DFT results

Calculations on the intermediate in the aqueous cleavage of the Si-N bond of Si(NHSiH3)(NH2)2-NH2 (a cluster model of silicon nitride) by HF2⁻ with NH4⁺ (3 further explicit waters, etchant at 1 mol/L, its parts already together, associative path; at this point: adduct) with ωB97M-V/SMD//B3LYP-D4 yield a Si-N Wiberg bond order (bond to the leaving group) of 0.42, an intrinsic atomic orbital charge on the central Si of 1.77 e, an intrinsic atomic orbital charge on the leaving N of -0.78 e and a Si-F Wiberg bond order (new bond) of 0.47. Calculations on TS2 for Si–N bond cleavage in Si(CH<sub>3</sub>)<sub>2</sub>(NH<sub>2</sub>)-NHSiH<sub>3</sub> (SiCN cluster model) by aqueous H<sub>2</sub>PO<sub>4</sub>⁻ (3 further explicit waters, etchant at 1 mol/L, associative path; at this point: H transfer) with ωB97M-V/SMD//B3LYP-D4 yield a Si-N Wiberg bond order (bond to the leaving group) of 0.53, an intrinsic atomic orbital charge on the central Si of 1.59 e and an intrinsic atomic orbital charge on the leaving N of -1.09 e. Calculations on the second transition structure in the reaction where the H<sub>2</sub>PO<sub>4</sub>⁻ anion cleaves the Si–N bond of Si(NHSiH<sub>3</sub>)<sub>2</sub>(NH<sub>2</sub>)–NHSiH<sub>3</sub> (a molecular model of silicon nitride) in water (3 further explicit waters, etchant at 1 mol/L, associative path; at this point: H transfer) with ωB97M-V/SMD//B3LYP-D4 yield a Si-N Wiberg bond order (bond to the leaving group) of 0.58, an intrinsic atomic orbital charge on the central Si of 1.71 e and an intrinsic atomic orbital charge on the leaving N of -1.06 e. With ωB97M-V/SMD//B3LYP-D4, we obtain for the fourth transition state in the aqueous cleavage of the Si-N bond of Si(OSiH3)(NH2)2-NHSiH3 (a cluster model of silicon oxynitride) by H2F3⁻ (3 further explicit waters, etchant at 1 mol/L, associative path; at this point: H transfer) a Si-N Wiberg bond order (bond to the leaving group) of 0.53, an intrinsic atomic orbital charge on the central Si of 1.84 e and an intrinsic atomic orbital charge on the leaving N of -1.02 e. Calculations on the third transition state in the aqueous cleavage of the Si-N bond of Si(NHSiH3)(NH2)2-NHSiH3 (a cluster model of silicon nitride) by two HF (3 further explicit waters, etchant at 1 mol/L, its parts already together, associative path; at this point: Si-F forms) with ωB97M-V/SMD//B3LYP-D4 yield a Si-N Wiberg bond order (bond to the leaving group) of 0.74, an intrinsic atomic orbital charge on the central Si of 1.79 e, an intrinsic atomic orbital charge on the leaving N of -1.20 e and a Si-F Wiberg bond order (forming bond) of 0.09. With ωB97M-V/SMD//B3LYP-D4, we obtain for TS2 for Si–N bond cleavage in Si(CH<sub>3</sub>)<sub>2</sub>(NH<sub>2</sub>)-NHSiH<sub>3</sub> (SiCN cluster model) by aqueous H<sub>2</sub>F<sub>3</sub>⁻ (3 further explicit waters, etchant at 1 mol/L, associative path; at this point: H transfer) a Si-N Wiberg bond order (bond to the leaving group) of 0.64, an intrinsic atomic orbital charge on the central Si of 1.62 e and an intrinsic atomic orbital charge on the leaving N of -1.03 e. Calculations on the fifth intermediate in the aqueous cleavage of the Si-N bond of Si(NHSiH3)(NH2)2-NHSiH3 (a cluster model of silicon nitride) by two HF (3 further explicit waters, etchant at 1 mol/L, its parts already together, associative path; at this point: adduct) with ωB97M-V/SMD//B3LYP-D4 yield a Si-N Wiberg bond order (bond to the leaving group) of 0.42, an intrinsic atomic orbital charge on the central Si of 1.79 e and an intrinsic atomic orbital charge on the leaving N of -0.91 e. With ωB97M-V/SMD//B3LYP-D4, we obtain for the sixth transition state in the aqueous cleavage of the Si-N bond of Si(NH2)2(OH)-NHSiH3 (a cluster model of silicon nitride) by H3PO4 (6 further explicit waters, etchant at 1 mol/L, associative path; at this point: Si-N breaks) a Si-N Wiberg bond order (bond to the leaving group) of 0.06, an intrinsic atomic orbital charge on the central Si of 1.82 e and an intrinsic atomic orbital charge on the leaving N of -1.02 e. With ωB97M-V/SMD//B3LYP-D4, we obtain for the reaction intermediate of Si-N bond cleavage by HF<sub>2</sub>⁻ ions in water for Si(OH)<sub>3</sub>-NHSi(NH<sub>2</sub>)<sub>3</sub>, a molecular cluster model of silicon nitride (3 further explicit waters, etchant at 1 mol/L, associative path; at this point: adduct) a Si-N Wiberg bond order (bond to the leaving group) of 0.41, an intrinsic atomic orbital charge on the central Si of 1.89 e, an intrinsic atomic orbital charge on the leaving N of -0.95 e and a Si-F Wiberg bond order (new bond) of 0.50. Calculations on the second intermediate in the aqueous cleavage of the Si-N bond of Si(OH)F2-NHSiH3 (a cluster model of silicon nitride) by HF2⁻ with NH4⁺ (3 further explicit waters, etchant at 1 mol/L, its parts already together, associative path; at this point: adduct) with ωB97M-V/SMD//B3LYP-D4 yield a Si-N Wiberg bond order (bond to the leaving group) of 0.44, an intrinsic atomic orbital charge on the central Si of 2.00 e and an intrinsic atomic orbital charge on the leaving N of -0.95 e. With ωB97M-V/SMD//B3LYP-D4, we obtain for the second transition state in the aqueous cleavage of the Si-N bond of Si(NH2)2(OH)-NHSiH3 (a cluster model of silicon nitride) by acid hydrolysis with H3O⁺ (6 further explicit waters, etchant at 1 mol/L, associative path; at this point: 2 H transfers) a Si-N Wiberg bond order (bond to the leaving group) of 0.77, an intrinsic atomic orbital charge on the central Si of 1.77 e and an intrinsic atomic orbital charge on the leaving N of -1.19 e. With ωB97M-V/SMD//B3LYP-D4, we obtain for the third intermediate in the aqueous cleavage of the Si-N bond of SiF3-NHSi(NH2)3 (a cluster model of silicon nitride) by HF with H3O⁺ (3 further explicit waters, etchant at 1 mol/L, its parts already together, associative path; at this point: adduct) a Si-N Wiberg bond order (bond to the leaving group) of 0.42, an intrinsic atomic orbital charge on the central Si of 1.98 e, an intrinsic atomic orbital charge on the leaving N of -0.96 e and a Si-O Wiberg bond order (new bond) of 0.42.